First-principles data

PBE0 gives Mg2CdC3N6 [C2/m, monoclinic] (remark: doubtful: it includes the strain energy of another functional's geometry) an energy of mixing from MgCN2 and CdCN2 in the R-3m structure of 5.241 meV/atom.